## Ir5V3 [Amm2, #38]
HSE06 results
K_0: 334 GPa

## Be2SSe [I-42d, #122]
PBEsol results
remark: doubtful
electron effective mass: 0.35 m₀

## ZnPbS2 [Pmn21, #31]
optPBE-vdW results
ΔE_f: -0.7 eV atom⁻¹

## TaHfSi2C4 [P3m1, #156]
WC results
V/N: 13 A^3/atom

## Ga2In2PSb3 [P3m1, #156]
PET-MAD-S 1.6 (machine-learned potential) results
K_0: 49 GPa

## TiO2(B) [C2/m, #12], +1% uniaxial strain along [010]
Buckingham (force field) results
strain energy: 1.096 meV/atom
uniaxial tensile stress (negative in compression): 2.898 GPa

## SrPbSn2O6 [R3]
r2SCAN results
V/N: 15 A^3/atom

## CuBiTe [Pmn21]
PBEsol results
K_0: 67 GPa

## CdZn2S3 [I-4m2], +0.75% biaxial strain in the (001) plane
r2SCAN results
cell parameter a: 3.931 Å
c lattice constant: 16.68 Å
mass density: 4.372 g cm⁻³
mean NN distance: 2.379 Å
shortest Cd–neighbor distance in the first coordination shell: 2.527 Å
largest Cd–ligand distance in the first coordination shell: 2.527 Å

## Ga4Cu2Fe [I4/mmm, #139], on the lattice of FeCu2Al4
PBEsol+DMFT results
maximum long-time d-shell magnetic moment in the paramagnetic phase: 0.794 μB
largest instantaneous d-shell moment m_inst: 1.814 μB
mass enhancement m*/m: 1.714

## V3AlO6 [R3, #146]
HISS results
remark: not the ground state
highest spin moment of any atom: 1.681 μB

## In3AlNSb3 [Amm2], +4.5% shear strain between [010] and [001]
PBEsol results
wavenumber of the lowest-lying optical phonon at the Brillouin zone centre (negative if imaginary): 32.58 cm-1

## stannite SnCdCu2S4 [I-42m, #121], +1.2% uniaxial strain along [100]
HSE06 results
calculated energy gap: 1.2 eV
experiment: unstrained SnCdCu2S4 (tetragonal, I-42m): band gap 1.4 eV

## WGe [P213, #198], -3% uniaxial strain along [111]
r2SCAN results
calculated energy gap: 0.0 eV

## MgYPdAg [R3m], on the lattice of MgLaPdAg
HSE06 results
N(E) within ~0.2 eV of E_F: 0.538 states/eV per atom
average v_F: 5.990 10⁵ m/s

## GaNiAs [F-43m, #216]
r2SCAN results
electron-phonon interaction constant lambda: 0.357
electronic MFP λ_e (T = 300 K): 8.242 nm

## CaSe2 [C2/c, #15]
r2SCAN results
mass density: 4.232 g cm⁻³
mean NN distance: 2.634 Å
cell parameter a: 9.397 Å
lattice parameter b: 4.553 Å
c lattice constant: 8.451 Å
interaxial angle β in the conventional cell: 120.7 degrees

## CuAu2In [P4/mmm]
MGGAC results
N(E) within ~0.2 eV of E_F: 0.266 states/eV per atom
average v_F: 12.22 10⁵ m/s

## L12 Ni3Cr, -1% uniaxial strain along [001]
MEAM (force field) results
V/N: 11 A^3/atom

## Al2PSb [Pmn21], on the lattice of Ga2PSb
HSE06 results
calculated E_g (direct): 1.124 eV

## AlGaPt2Zr2 [P-6m2, #187]
HISS results
calculated energy gap: 0.0 eV

## Hf4N [Pm-3m]
LDA (VWN) results
calculated energy gap: 0.0 eV

## GaPdIr2 [P4/mmm, #123], on the lattice of Ir2NiGa
PBEsol+DMFT results
maximum long-time d-shell magnetic moment in the paramagnetic phase: 0.042 μB
largest instantaneous d-shell moment m_inst: 0.846 μB
mass enhancement m*/m: 1.019

## MoV5 [C2/m, #12]
HISS results
remark: doubtful: it relaxed to a cell whose proportions differ from the given one's by over 8%
calculated energy gap: 0.0 eV

## Al2PdIr2FeTi2 [P-4m2, #115]
PBEsol results
remark: without LO-TO splitting
highest phonon wavenumber at q = 0 (without LO–TO splitting): 357 cm-1

## GaCd2AgSeS3 [Cm, #8]
PBEsol results
electron effective mass: 0.10 m₀

## CuNiMg2 [P4/mmm, #123]
HSE06 results
N(E) within ~0.2 eV of E_F: 0.354 states/eV per atom
average v_F: 8.108 10⁵ m/s

## Ga2AuAg3La2Mg2 [C2, #5]
SevenNet-0 (machine-learned potential) results
Voigt–Reuss–Hill shear modulus: 9.71 GPa
E_Hill: 27.55 GPa
isotropic Poisson ratio (VRH): 0.419
longitudinal wave speed c_L in a polycrystal: 3.109 km s⁻¹
polycrystalline transverse sound velocity: 1.158 km s⁻¹
Debye temperature derived from elastic moduli: 138.3 K

## InZn2CoMg2 [C2/m, #12]
PBEsol+DMFT results
maximum long-time d-shell magnetic moment in the paramagnetic phase: 0.269 μB
largest instantaneous d-shell moment m_inst: 1.357 μB
mass enhancement m*/m: 1.408

## SrGeSeO6 [P312, #149]
rMGGAC results
remark: doubtful
harmonic average of the effective mass of holes over crystal directions: 5.135 m₀

## SnGe2O6 [Ima2, #46]
HISS results
V/N: 14 A^3/atom

## Pb4SiGe3 [P3m1, #156]
PET-OMAD-S (machine-learned potential) results
remark: without LO-TO splitting
highest phonon wavenumber at q = 0 (without LO–TO splitting): 321 cm-1